DFT results

Calculations on an Ac₃Cu₄Ge₄(017) slab (space group Immm) with r2SCAN yield a surface energy σ of 0.98 J/m². With r2SCAN, we obtain for an Al₄As₄CdS(11-23) slab (space group R3m) (remark: may be polar) a surface energy σ of 0.89 J/m². Calculations on the (100) surface of Ba3Hf5O13 (space group I-4m2) with r2SCAN yield a surface energy σ of 1.21 J/m². With r²SCAN+rVV10, we obtain for the (110) surface of TbYPt6 (space group Fm-3m) a surface energy σ of 2.27 J/m². With r²SCAN+rVV10, we obtain for a LiCl·H₂O(110) slab (space group Cmcm) a surface energy σ of 0.17 J/m². Calculations on a rubidium perrhenate(121) slab (space group Pbcn) with r²SCAN+rVV10 yield a surface energy σ of 0.26 J/m². With r2SCAN, we obtain for a Pd₂ScTi(110) slab (space group Fm-3m) a surface energy σ of 1.25 J/m². Calculations on a B₃TaTi(150) slab (space group Cmcm) with PBEsol yield a surface energy σ of 3.76 J/m². Calculations on the (111) surface of RbKTa2Te2O12 (space group C2221) with r2SCAN (remark: may be polar) yield a surface energy σ of 1.18 J/m². Calculations on an AcAlCoLaO₆(02-21) slab (space group R3) (NSP calculation) with r2SCAN (remark: may be polar) yield a surface energy σ of 1.70 J/m². Calculations on a NbO₇Y₃(101) slab (space group C222₁) with r2SCAN yield a surface energy σ of 0.87 J/m². With r2SCAN, we obtain for an AsB₃P₂(13-3) slab (space group Cc) a surface energy σ of 1.91 J/m². Calculations on a HfO₄S₅Y₂Zn₄(001) slab (space group P-4m2) with r2SCAN yield a surface energy σ of 0.84 J/m². With r2SCAN, we obtain for a Ga₃PtRu(105) slab (space group I4mm) a surface energy σ of 1.31 J/m². With r2SCAN, we obtain for a Cu₂P₃Ti₂(20-21) slab (space group P6₃/mmc) a surface energy σ of 1.17 J/m². Calculations on the (105) surface of CuAu2 (space group I4/mmm) with r2SCAN yield a surface energy σ of 1.04 J/m². With r2SCAN, we obtain for an Ac₂PS(10-17) slab (space group R-3m) a surface energy σ of 0.85 J/m². With LDA, we obtain for the (001) surface of TiAl2Ge (space group I4/mmm) a surface energy σ of 1.51 J/m². With r2SCAN, we obtain for an Au₂Cu₆Pd₄Y(013) slab (space group Immm) a surface energy σ of 1.48 J/m². Calculations on the (110) surface of Ba2Pd3PtTl2In2 (space group C2) with r2SCAN yield a surface energy σ of 0.69 J/m². Calculations on a GeTeTh₂(0001) slab (space group R-3m) with r2SCAN yield a surface energy σ of 0.96 J/m². With r²SCAN+rVV10, we obtain for the (010) surface of HgZn2Te3 (space group Imm2) a surface energy σ of 0.36 J/m². Calculations on a hafnium oxysulfide(001) slab (space group P4/nmm) with r2SCAN yield a surface energy σ of 0.43 J/m². With r2SCAN, we obtain for a Cu₂Gd₄O(101) slab (space group I4/mmm) a surface energy σ of 1.04 J/m². Calculations on an Ag₃Al₂O₁₂V₃(110) slab (space group Ia-3d) with r2SCAN yield a surface energy σ of 0.77 J/m². With r2SCAN, we obtain for an Au₇Bi₄CoSb₁₂(02-21) slab (space group R-3) (NSP calculation) a surface energy σ of 0.53 J/m². With PBEsol, we obtain for an A15 SbV₃(221) slab a surface energy σ of 2.45 J/m². With r2SCAN, we obtain for an Al₅Re₃Sm₄(011) slab (space group P2₁) a surface energy σ of 1.34 J/m². Calculations on an O₂PTh₂(01-12) slab (space group P-3m1) with r2SCAN yield a surface energy σ of 1.01 J/m². With r2SCAN, we obtain for a HfNiP(112) slab (space group Pnma) (NSP calculation) a surface energy σ of 1.82 J/m². Calculations on a MnRhSc₂(310) slab (space group Fm-3m) with r2SCAN yield a surface energy σ of 1.45 J/m². Calculations on an Ir₂RuSn₇(111) slab (space group I4/mmm) with r2SCAN yield a surface energy σ of 0.91 J/m².